Simulation summary

We ran r2SCAN with HSE06 band edges on a magnesium antisite on the copper site (MgCu) in Cu1 In1 Mg2 S4 [I-42m, no. 121] (remark: further charges may be stable) and found that its no. of unpaired e⁻ (charge +1) is 0.00 and its no. of unpaired e⁻ (charge 0) is 1. When O on As's site in chalcopyrite ZnGeAs2 [I-42d] is calculated with r2SCAN with HSE06 band edges, the zero-phonon line (ZPL) for electron capture at q = 0 is 0.58 eV, the relaxation energy for electron capture in charge state 0 is 0.38 eV, the average phonon energy ⟨ħω⟩ for electron trapping at a defect of charge 0 is 23 meV, the lower bound on the Huang–Rhys factor S for electron capture in charge state 0 is 16.7 and the classical CC-diagram barrier to nonradiative electron trapping by a defect of charge 0 is 0.03 eV.